SbGaSe2S, isolated sheet, bilayer, parallel stacking, Se over S
functional: HSEsol
remark: doubtful
ionization energy: 5.59 eV

ordered In0.5Ga0.5S, isolated sheet, 2L, θ = 180°, S atop S
functional: PBE+D3(BJ)
remark: doubtful
ionization energy: 5.81 eV

WSeTe, sheet, two layers, turned 180°, Se over a hollow
functional: r2SCAN
remark: doubtful
ionization energy: 4.09 eV

MgCl2, isolated sheet
functional: PBE+D4
ionization energy: 8.23 eV

CdCl2, isolated sheet, 2L, θ = 180°, Cl aligned over a deeper Cl atom
functional: HSE03
ionization energy: 8.78 eV

ordered In0.5Ga0.5Se, isolated sheet, bilayer, parallel stacking, Se over Se
functional: LDA
remark: doubtful
ionization energy: 6.05 eV

WS2, isolated sheet
functional: optB88-vdW
ionization energy: 5.96 eV

MoSe2, isolated sheet, 2L, θ = 180°, Se-over-hollow registry
functional: rev-vdW-DF2
ionization energy: 5.38 eV

ordered AlTe0.5Se0.5, isolated sheet, bilayer, parallel stacking, Se over Al
functional: PBE+D3(BJ)
remark: doubtful
ionization energy: 5.08 eV

PbSe, isolated sheet, bilayer, parallel stacking, Pb over Se
functional: HSE06
remark: doubtful
ionization energy: 6.72 eV

ordered In0.5Ga0.5O, isolated sheet
functional: HSE03
remark: doubtful
ionization energy: 7.91 eV

Sb2SeTe2, isolated sheet, bilayer, 180° twist, Te on top of Sb
functional: PBE+D3
remark: doubtful
ionization energy: 5.27 eV

MoS2, isolated sheet
functional: optB86b-vdW
ionization energy: 6.08 eV

GaS, isolated sheet, 2L, θ = 180°, S atop S
functional: rSCAN
ionization energy: 6.40 eV

MoTe2, sheet, two layers, turned 180°, Te over a hollow
functional: PBEsol
ionization energy: 4.00 eV

WSSe, isolated sheet, 2L, θ = 180°, S-over-hollow registry
functional: rSCAN
remark: doubtful
ionization energy: 4.56 eV

InSe, sheet, two layers, turned 180°, Se over a hollow
functional: r2SCAN+D3(BJ)
ionization energy: 5.88 eV

BiSbSe2Te, isolated sheet, bilayer, parallel stacking, Se over Bi
functional: rVV10
ionization energy: 5.61 eV

Bi2Te3, isolated sheet
functional: RPBE+D3
ionization energy: 4.55 eV

SnSb2Te4, isolated sheet, bilayer, parallel stacking, Te over Te
functional: rVV10
ionization energy: 5.02 eV

CaCl2, sheet
functional: PBE+D3(BJ)
ionization energy: 8.22 eV

ordered In0.5Ga0.5Se0.5Te0.5, isolated sheet, bilayer, 180° twist, Se on top of In
functional: PBE0@PBE
remark: doubtful
ionization energy: 5.51 eV

ordered In0.5Ga0.5S0.5Se0.5, isolated sheet, bilayer, parallel stacking, S over Se
functional: LDA
remark: doubtful
ionization energy: 5.57 eV

BiSbSe3, isolated sheet
functional: PBE+D4
remark: doubtful
ionization energy: 5.60 eV

Ge2Sb2S5, isolated sheet, 2L, θ = 180°, S atop S
functional: LDA
ionization energy: 5.68 eV

BiSbSeTe2, isolated sheet, bilayer, parallel stacking, Te over Se
functional: r2SCAN+rVV10
remark: doubtful
ionization energy: 4.98 eV

Ga2SeS, sheet, two layers, turned 180°, S over a hollow
functional: PBE+D3(BJ)
remark: doubtful
ionization energy: 5.43 eV

CoBr2, isolated sheet, bilayer, parallel stacking, Br over Co
functional: HSEsol
remark: doubtful: the run may have ended in a false, metastable or unconverged electronic or spin state
ionization energy: 7.29 eV

InBiSeTe2, isolated sheet, bilayer, 180° twist, Te on top of In
functional: PBEsol+D3
remark: doubtful
ionization energy: 5.46 eV

ordered InTe0.5Se0.5, isolated sheet, bilayer, 0° twist, Se at the hollow site
functional: optB88-vdW
remark: doubtful
ionization energy: 4.71 eV

SnZnTe2, sheet, two layers, parallel, Te over Zn
functional: PBEsol+D3(BJ)
remark: doubtful
ionization energy: 5.69 eV

MoSeTe, sheet
functional: r2SCAN
remark: doubtful
ionization energy: 5.72 eV